Simulation summary

Calculations on manganese substituting for gallium (Mn_{Ga}) in GaN (overall spin moment 3 μB when the defect charge is +1, 4 μB when it is 0) with r2SCAN + one-dimensional multiphonon theory with HSE06 coupling (remark: from an extrapolated curve; other routes probably dominate; such values missed their lab check badly, and real capture can be far faster) yield an electron capture cross-section σn at room temperature via direct multiphonon emission, defect charge q = +1 before capture of 7e-19 cm². Calculations on N on C's site next to interstitial H in 4H-SiC in P63mc (on the quasi-cubic site of C, net spin 0 μB at charge +2 and 1 μB at charge +1) with r2SCAN + one-dimensional multiphonon theory with HSE06 coupling (remark: a lower electronic state was found; it has rearranged away from the named sites; one charge is never the lowest (negative U); the pair isn't bound at some charges; one vibration describes it poorly; the carrier changes its orbital on the way; such values missed their lab check badly, and real capture can be far faster) yield a direct MPE hole capture cross section at room temperature (initial charge +1) of 3.1e-21 cm². With HSE06 + one-dimensional multiphonon theory, we obtain for cobalt substituting for hafnium (Co_{Hf}) in monoclinic HfO2 in P2_1/c (overall spin moment 4 μB when the defect charge is -1, 3 μB when it is -2) (remark: the host also self-traps holes; from an extrapolated curve; other routes probably dominate; depends on where the coupling is taken; such values missed their lab check badly, and real capture can be far faster) a direct MPE hole capture cross section at room temperature (initial charge -2) of 3.8e-18 cm², a direct MPE hole capture cross section at 150 K (initial charge -2) of 1.8e-18 cm², a direct MPE hole capture cross section at 450 K (initial charge -2) of 1.2e-17 cm², a direct multiphonon rate coefficient for hole capture at room temperature into the defect with initial charge q = -2 of 2.5e-11 cm³/s and an apparent activation energy Eσ for hole capture at charge -2, from the cross-section near 300 K of 0.06 eV. With HISS + one-dimensional multiphonon theory with HSE06 coupling, we obtain for an indium-vacancy complex (In_{Si}–v_{Si}) in Si (overall spin moment 2 μB when the defect charge is -1, 1 μB when it is -2) (remark: it has rearranged away from the named sites; the spin is unsure; such values missed their lab check badly, and real capture can be far faster) an electron capture cross-section σn at room temperature via direct multiphonon emission, defect charge q = -1 before capture of 1.1e-16 cm². Calculations on boron substituting for silicon (B_{Si}) in β-Si3N4 (overall spin moment 1 μB when the defect charge is 0, 0 μB when it is -1) with HSE06 + one-dimensional multiphonon theory (remark: from an extrapolated curve; near or past the s-wave limit, so it only shows fast capture; such values missed their lab check badly, and real capture can be far faster) yield a direct MPE hole capture cross section at room temperature (initial charge -1) of 3.3e-13 cm², a direct MPE hole capture cross section at 150 K (initial charge -1) of 6.8e-13 cm², a direct MPE hole capture cross section at 450 K (initial charge -1) of 2.2e-13 cm², a direct multiphonon rate coefficient for hole capture at room temperature into the defect with initial charge q = -1 of 3.9e-06 cm³/s and an apparent activation energy Eσ for hole capture at charge -1, from the cross-section near 300 K of -0.03 eV. With r2SCAN + one-dimensional multiphonon theory with HSE06 coupling, we obtain for selenium substituting for oxygen (Se_{O}) in corundum (Al2O3) (overall spin moment 1 μB when the defect charge is +1, 0 μB when it is 0) (remark: one charge is never the lowest (negative U); depends on where the coupling is taken; such values missed their lab check badly, and real capture can be far faster) a direct MPE hole capture cross section at room temperature (initial charge 0) of 2.7e-16 cm². Calculations on lithium substituting for gallium (Li_{Ga}) in beta-Ga2O3 (Ga site in a shell of 4 O, mean radius 1.84 Å, charge states -1 and -2 with net moments of 1 μB and 0 μB respectively, the -2 state being metastable) with r2SCAN + one-dimensional multiphonon theory with HSE06 coupling (remark: depends on where the coupling is taken; such values missed their lab check badly, and real capture can be far faster) yield an electron capture cross-section σn at room temperature via direct multiphonon emission, defect charge q = -1 before capture of 2e-24 cm². With HISS + one-dimensional multiphonon theory with HSE06 coupling, we obtain for phosphorus substituting for oxygen (P_{O}) in InGaZnO4 in P2/m (no cation disorder, O site with first shell of 3 In + 1 Zn at mean distance 2.12 Å, net spin moment 1 μB in charge state +6 and 0 μB in charge state +5) (remark: it has rearranged away from the named sites; one charge is never the lowest (negative U); an unsure charge correction; other routes probably dominate; such values missed their lab check badly, and real capture can be far faster) an electron capture cross-section σn at room temperature via direct multiphonon emission, defect charge q = +6 before capture of 6.2e-23 cm². With r2SCAN + one-dimensional multiphonon theory with HSE06 coupling, we obtain for Rh on Ge's site in diamond-cubic Ge in Fd-3m (net spin 0 μB at charge +1 and 1 μB at charge 0) (remark: from an extrapolated curve; other routes probably dominate; such values missed their lab check badly, and real capture can be far faster) an electron capture cross-section σn at room temperature via direct multiphonon emission, defect charge q = +1 before capture of 5.4e-24 cm². Calculations on silicon substituting for aluminum (Si_{Al}) in AlN (overall spin moment 1 μB when the defect charge is 0, 0 μB when it is -1) with HISS + one-dimensional multiphonon theory with HSE06 coupling (remark: one charge is never the lowest (negative U); such values missed their lab check badly, and real capture can be far faster) yield an electron capture cross-section σn at room temperature via direct multiphonon emission, defect charge q = 0 before capture of 6.8e-17 cm². Calculations on a vacancy of O in hexagonal La2O3 in P-3m1 (on the O site with 6 La neighbours at a mean 2.73 Å, net spin 0 μB at charge 0 and 1 μB at charge -1) with r2SCAN + one-dimensional multiphonon theory with HSE06 coupling (remark: one charge is never the lowest (negative U); one charge would lose its carrier to a band; from an extrapolated curve; such values missed their lab check badly, and real capture can be far faster) yield an electron capture cross-section σn at room temperature via direct multiphonon emission, defect charge q = 0 before capture of 4.6e-18 cm². Calculations on molybdenum substituting for zirconium (Mo_{Zr}) in monoclinic ZrO2 (overall spin moment 2 μB when the defect charge is 0, 3 μB when it is -1) with DD-r2SCAN + one-dimensional multiphonon theory with HSE06 coupling (remark: from an extrapolated curve; such values missed their lab check badly, and real capture can be far faster) yield an electron capture cross-section σn at room temperature via direct multiphonon emission, defect charge q = 0 before capture of 3.8e-16 cm².